First-principles data

1. MoCo₃ (Pm3̄m, cubic): GGA-PBEsol (remark: without LO-TO splitting) highest Γ-point phonon frequency 251 cm⁻¹
2. Li4AgBr5 (R3m): r²SCAN calculated Eg^dir 2.993 eV
3. BeZnTe₂ (Pmn2₁, orthorhombic), +2.4% [001] uniaxial strain, lateral dimensions fixed: r²SCAN lowest optical phonon frequency at Γ (imaginary shown as negative) 55.44 cm⁻¹, ⟨ε∞⟩ 7.359, directionally averaged long-wavelength refractive index 2.713
4. Pd₅ZnP (P4/mmm, tetragonal): r²SCAN lowest optical phonon frequency at Γ (imaginary shown as negative) 78.27 cm⁻¹
5. Ag2Al (Fm-3m): GGA-PBEsol V/N 18.5 A^3/atom
6. CoPtNi₂N (P4/mmm, tetragonal): GGA-PBEsol (remark: not the ground state) V/N 10.5 A^3/atom
7. TaNbMoRh (P4mm): PET-OMat-S (machine-learned potential) isotropic shear modulus μ (Hill approximation) 70.32 GPa, isotropic Young's modulus in the Voigt–Reuss–Hill (VRH) scheme 190.1 GPa, elastic tensor component C11 315.1 GPa, elastic tensor component C12 185.6 GPa, elastic tensor component C13 149.9 GPa, elastic tensor component C33 323.9 GPa
8. SrMgO₄ (C2, monoclinic): r²SCAN harmonic mean of the directional hole effective masses 1.850 m₀
9. AlInO₂ (I4mm, tetragonal), +2% [110] uniaxial strain, lateral dimensions fixed: r²SCAN+D4 total (electronic + ionic) dielectric constant 9.5
10. RhTeS₂ (C2/m, monoclinic), (001)-plane biaxial strain: +1.6%: r²SCAN density of states N(E) averaged over approximately EF ± 0.2 eV 0.309 states/eV per atom, Fermi-surface average of vF 5.887 10⁵ m/s, elastic strain energy 5.954 meV/atom, mean in-plane stress (negative in compression) 2.709 GPa
11. Ta₂Se (P4/nmm, tetragonal), -2.4% [110] uniaxial strain, lateral dimensions fixed: HSE06+D3(BJ) (remark: without LO-TO splitting) highest Γ-point phonon frequency 245 cm⁻¹
12. Sc₄SnO₈ (C2/m, monoclinic), cell parameters taken from Sc₄GeO₈: GGA-PBEsol total (electronic + ionic) dielectric constant 13.8